Simulation summary

compound & space group & system & functional & remark & result \\
\hline
Cu3Al & Pmmn & free-standing 0.39 nm thick (010) film, with the a axis shorter than b, 3 atomic layers, both faces Al/Cu-terminated, 300 K, current along [100] & RPBE on rescaled r²SCAN geometries & not checked against measurements & ballistic conductance per width (Fermi level shifted by -0.2 eV) 6.46 G₀/nm; ballistic conductance per width (Fermi level shifted by -0.1 eV) 6.60 G₀/nm; ballistic conductance per width (Fermi level shifted by +0.1 eV) 5.47 G₀/nm; ballistic conductance per width (Fermi level shifted by +0.2 eV) 4.91 G₀/nm \\
Re & No. 194 & free-standing (10$\bar{1}$1) nanofilm (thickness 1.05 nm), 10 atomic layers, both faces Re-terminated and cut 0.35 Å above the next layer, 300 K, current along [1-210] & PBEsol + non-self-consistent spin-orbit coupling on rescaled r²SCAN geometries & not checked against measurements & ballistic conductance per width 12.6 G₀/nm; ballistic conductance per cross-sectional area 0.927 ×10¹⁵ S/m²; ratio to the bulk's ballistic conductance per area 0.953; ratio to the bulk's conductivity (at the same constant relaxation time) 0.750 \\
SiTa$_2$ & No. 140 & free-standing (101) nanofilm (thickness 0.39 nm), 6 atomic layers, both faces Ta-terminated and cut 0.34 Å above the next Si layer, 300 K, current along [010] & PBEsol on rescaled r²SCAN geometries & not checked against measurements & ballistic conductance per width (Fermi level shifted by -0.2 eV) 4.41 G₀/nm; ballistic conductance per width (Fermi level shifted by -0.1 eV) 3.98 G₀/nm; ballistic conductance per width (Fermi level shifted by +0.1 eV) 3.42 G₀/nm; ballistic conductance per width (Fermi level shifted by +0.2 eV) 2.79 G₀/nm \\
Ag & No. 225 & free-standing (111) nanofilm (thickness 1.19 nm), 5 atomic layers, with 6.9 H atoms/nm² adsorbed in an ordered layer on the top face, 300 K, current along [10-1] & PBEsol on rescaled r²SCAN geometries & not checked against measurements & ballistic conductance per width 8.36 G₀/nm; ballistic conductance per cross-sectional area 0.554 ×10¹⁵ S/m²; ratio to the bulk's ballistic conductance per area 0.599; ratio to the bulk's conductivity (at the same constant relaxation time) 0.427; ratio to the clean film's ballistic conductance (along the same crystal direction) 0.594 \\
Al$_3$Pd$_2$ & No. 164 & free-standing (10$\bar{1}$0) nanofilm (thickness 0.44 nm), 4 atomic layers, both faces Al-terminated, 300 K, current along [0001] & RPBE on rescaled r²SCAN geometries & not checked against measurements & ballistic conductance per width (Fermi level shifted by -0.2 eV) 1.18 G₀/nm; ballistic conductance per width (Fermi level shifted by -0.1 eV) 0.955 G₀/nm; ballistic conductance per width (Fermi level shifted by +0.1 eV) 1.74 G₀/nm; ballistic conductance per width (Fermi level shifted by +0.2 eV) 1.84 G₀/nm \\
Al3Ir & P63/mmc & free-standing 0.85 nm thick (11-20) film, 4 atomic layers, 300 K, current along [0001] & PBEsol on rescaled r²SCAN geometries & not checked against measurements & ballistic conductance per width (Fermi level shifted by -0.2 eV) 3.27 G₀/nm; ballistic conductance per width (Fermi level shifted by -0.1 eV) 3.16 G₀/nm; ballistic conductance per width (Fermi level shifted by +0.1 eV) 3.22 G₀/nm; ballistic conductance per width (Fermi level shifted by +0.2 eV) 3.74 G₀/nm \\
Rh & Fm-3m & free-standing 1.14 nm thick (100) film, 6 atomic layers, with 6.9 Cl atoms/nm² adsorbed in an ordered layer on the top face, 300 K, current along [001] & r2SCAN meta-GGA & not checked against measurements; magnetic here, unlike the bulk, perhaps spuriously; functionals differ widely on its moments & ballistic conductance per width (Fermi level shifted by -0.2 eV) 21.2 G₀/nm; ballistic conductance per width (Fermi level shifted by -0.1 eV) 21.1 G₀/nm; ballistic conductance per width (Fermi level shifted by +0.1 eV) 21.7 G₀/nm; ballistic conductance per width (Fermi level shifted by +0.2 eV) 21.2 G₀/nm \\
AlNb$_3$ & No. 223 & free-standing (110) nanofilm (thickness 0.64 nm), 7 atomic layers, both faces Nb-terminated and cut 0.92 Å above the next Al layer, 300 K, current along [001] & PBEsol + non-self-consistent spin-orbit coupling on rescaled r²SCAN geometries & not checked against measurements & ballistic conductance per width (Fermi level shifted by -0.2 eV) 6.60 G₀/nm; ballistic conductance per width (Fermi level shifted by -0.1 eV) 4.59 G₀/nm; ballistic conductance per width (Fermi level shifted by +0.1 eV) 3.68 G₀/nm; ballistic conductance per width (Fermi level shifted by +0.2 eV) 4.18 G₀/nm \\
NTa & No. 225 & free-standing (110) nanofilm (thickness 1.87 nm), 12 atomic layers, 300 K, current along [1-10] & RPBE on rescaled r²SCAN geometries & not checked against measurements & ballistic conductance per width 12.5 G₀/nm; ballistic conductance per cross-sectional area 0.513 ×10¹⁵ S/m²; ratio to the bulk's ballistic conductance per area 0.318; ratio to the bulk's conductivity (at the same constant relaxation time) 0.164; share of the ballistic conductance in the majority spin channel 53 % \\
Al$_3$Hf & No. 139 & free-standing (112) nanofilm (thickness 1.17 nm), D022 structure, 5 atomic layers, 300 K, current along [11-1] & PBEsol on rescaled r²SCAN geometries & not checked against measurements & ballistic conductance per width (Fermi level shifted by -0.2 eV) 5.80 G₀/nm; ballistic conductance per width (Fermi level shifted by -0.1 eV) 5.65 G₀/nm; ballistic conductance per width (Fermi level shifted by +0.1 eV) 7.10 G₀/nm; ballistic conductance per width (Fermi level shifted by +0.2 eV) 6.75 G₀/nm \\
CoSi & No. 198 & free-standing (100) nanofilm (thickness 1.1 nm), 20 atomic layers, both faces Co/Si-terminated and cut 0.87 Å above the next Co/Si layer, with 5.2 N atoms/nm² adsorbed in an ordered layer on the top face, 300 K, current along the less conductive in-plane <100> axis & RPBE on rescaled r²SCAN geometries & not checked against measurements; functionals differ widely on its moments & ballistic conductance per width (Fermi level shifted by -0.2 eV) 3.82 G₀/nm; ballistic conductance per width (Fermi level shifted by -0.1 eV) 3.60 G₀/nm; ballistic conductance per width (Fermi level shifted by +0.1 eV) 3.49 G₀/nm; ballistic conductance per width (Fermi level shifted by +0.2 eV) 3.84 G₀/nm \\
NbP & No. 109 & free-standing (112) nanofilm (thickness 1.09 nm), 10 atomic layers, unlike faces with the top one Nb-terminated, with 3.4 Cl atoms/nm² adsorbed in an ordered layer on the top face, 300 K, current along [1-10] & RPBE on rescaled r²SCAN geometries & not checked against measurements; functionals differ widely on its moments & ballistic conductance per width (Fermi level shifted by -0.2 eV) 1.58 G₀/nm; ballistic conductance per width (Fermi level shifted by -0.1 eV) 1.82 G₀/nm; ballistic conductance per width (Fermi level shifted by +0.1 eV) 2.96 G₀/nm; ballistic conductance per width (Fermi level shifted by +0.2 eV) 3.77 G₀/nm \\
AlPt & No. 198 & free-standing (100) nanofilm (thickness 1.22 nm), 10 atomic layers, both faces Al/Pt-terminated and cut 0.92 Å above the next Al/Pt layer, with 4.2 N atoms/nm² adsorbed in an ordered layer on the top face, 300 K, current along the less conductive in-plane <100> axis & PBEsol on rescaled r²SCAN geometries & not checked against measurements & ballistic conductance per width 3.44 G₀/nm; ballistic conductance per cross-sectional area 0.219 ×10¹⁵ S/m²; ratio to the bulk's ballistic conductance per area 1.05; ratio to the bulk's conductivity (at the same constant relaxation time) 0.766; ratio to the clean film's ballistic conductance (along the same crystal direction) 0.689 \\
Pt & No. 225 & free-standing (111) nanofilm (thickness 1.13 nm), 5 atomic layers, with 7.5 O atoms/nm² adsorbed in an ordered layer on the top face, 300 K, current along [1-21] & DFT (PBEsol) & not checked against measurements & ballistic conductance per width 17.7 G₀/nm; ballistic conductance per cross-sectional area 1.21 ×10¹⁵ S/m²; ratio to the bulk's ballistic conductance per area 0.560; ratio to the bulk's conductivity (at the same constant relaxation time) 0.356; ratio to the clean film's ballistic conductance (along the same crystal direction) 0.652 \\
Al$_3$Zr & No. 139 & free-standing (101) nanofilm (thickness 1.22 nm), D023 structure, 25 atomic layers, both faces Al-terminated and cut 0.49 Å above the next Al layer, 300 K, current along [1-1-1] & PBEsol + non-self-consistent spin-orbit coupling on rescaled r²SCAN geometries & not checked against measurements & ballistic conductance per width 4.35 G₀/nm; ballistic conductance per cross-sectional area 0.277 ×10¹⁵ S/m²; ratio to the bulk's ballistic conductance per area 0.881; ratio to the bulk's conductivity (at the same constant relaxation time) 0.334 \\
Al$_3$Sc & No. 221 & free-standing (111) nanofilm (thickness 0.71 nm), 3 atomic layers, 300 K, current along [10-1] & PBEsol on rescaled r²SCAN geometries & not checked against measurements; very sensitive to the Fermi level & ballistic conductance per width 2.53 G₀/nm; ballistic conductance per cross-sectional area 0.278 ×10¹⁵ S/m²; ratio to the bulk's ballistic conductance per area 0.482; ratio to the bulk's conductivity (at the same constant relaxation time) 0.176 \\
CTa & No. 225 & free-standing (100) nanofilm (thickness 2.9 nm), 13 atomic layers, 300 K, current along [001] & RPBE on rescaled r²SCAN geometries & not checked against measurements & ballistic conductance per width 33.9 G₀/nm; ballistic conductance per cross-sectional area 0.898 ×10¹⁵ S/m²; ratio to the bulk's ballistic conductance per area 0.967; ratio to the bulk's conductivity (at the same constant relaxation time) 0.885 \\
Cu & No. 225 & free-standing (111) nanofilm (thickness 3.1 nm), 15 atomic layers, with 9 O atoms/nm² adsorbed in an ordered layer on the top face, 300 K, current along [10-1] & RPBE on rescaled r²SCAN geometries & not checked against measurements; functionals differ widely on its moments & ballistic conductance per width 34.2 G₀/nm; ballistic conductance per cross-sectional area 0.833 ×10¹⁵ S/m²; ratio to the bulk's ballistic conductance per area 0.745; ratio to the bulk's conductivity (at the same constant relaxation time) 0.559; ratio to the clean film's ballistic conductance (along the same crystal direction) 0.752 \\
AsNb & No. 109 & free-standing (100) nanofilm (thickness 0.69 nm), 4 atomic layers, with 2.4 O atoms/nm² adsorbed in an ordered layer on the top face, 300 K, current along [001] & RPBE on rescaled r²SCAN geometries & not checked against measurements; a slightly lower magnetic state may exist & ballistic conductance per width 1.34 G₀/nm; ballistic conductance per cross-sectional area 0.149 ×10¹⁵ S/m²; ratio to the bulk's ballistic conductance per area 6.72; ratio to the bulk's conductivity (at the same constant relaxation time) 4.77 \\
RhSi & Pnma & free-standing 0.77 nm thick (010) film, 5 atomic layers, 300 K, current along [100] & PBEsol on rescaled r²SCAN geometries & not checked against measurements; functionals differ widely on its moments & ballistic conductance per width 3.21 G₀/nm; ballistic conductance per cross-sectional area 0.324 ×10¹⁵ S/m²; ratio to the bulk's ballistic conductance per area 2.71; ratio to the bulk's conductivity (at the same constant relaxation time) 3.66 \\
Pt$_2$Si & No. 139 & free-standing (112) nanofilm (thickness 0.81 nm), 4 atomic layers, 300 K, current along [11-1] & RPBE on rescaled r²SCAN geometries & not checked against measurements & ballistic conductance per width 8.55 G₀/nm; ballistic conductance per cross-sectional area 0.804 ×10¹⁵ S/m²; ratio to the bulk's ballistic conductance per area 1.02; ratio to the bulk's conductivity (at the same constant relaxation time) 0.846 \\
OsSi & No. 221 & free-standing (111) nanofilm (thickness 1.1 nm), 13 atomic layers, both faces Si-terminated, 300 K, current along [1-21] & PBEsol on rescaled r²SCAN geometries & not checked against measurements & ballistic conductance per width 8.75 G₀/nm; ballistic conductance per cross-sectional area 0.615 ×10¹⁵ S/m²; ratio to the bulk's ballistic conductance per area 1.29; ratio to the bulk's conductivity (at the same constant relaxation time) 0.913 \\
Os & No. 194 & free-standing (11$\bar{2}$0) nanofilm (thickness 3.01 nm), 22 atomic layers, 300 K, current along [1-100] & PBEsol on rescaled r²SCAN geometries & not checked against measurements; functionals differ widely on its moments & ballistic conductance per width 25.8 G₀/nm; ballistic conductance per cross-sectional area 0.665 ×10¹⁵ S/m²; ratio to the bulk's ballistic conductance per area 0.586; ratio to the bulk's conductivity (at the same constant relaxation time) 0.253 \\
Ta2N & P-3m1 & free-standing 1.24 nm thick (10-10) film, 14 atomic layers, both faces Ta-terminated and cut 0.89 Å above the next Ta layer, 300 K, current along [1-210] & RPBE on rescaled r²SCAN geometries & not checked against measurements; functionals differ widely on its moments & ballistic conductance per width 9.49 G₀/nm; ballistic conductance per cross-sectional area 0.586 ×10¹⁵ S/m²; ratio to the bulk's ballistic conductance per area 0.863; ratio to the bulk's conductivity (at the same constant relaxation time) 0.422 \\